Calculated properties

[r2SCAN] Na2MnCl4 (space group Pbam): elastic shear modulus = 14 GPa, Young's modulus of elasticity = 36 GPa
[r2SCAN] Ti4ZnIn3 (space group P4/mmm): elastic shear modulus = 64 GPa, Young's modulus of elasticity = 158 GPa
[r²SCAN+rVV10] TiGeTe6 (space group C2/m): elastic shear modulus = 16 GPa, Young's modulus of elasticity = 39 GPa
[r²SCAN+rVV10] NaRhBi (space group Pnma): elastic shear modulus = 20 GPa, Young's modulus of elasticity = 56 GPa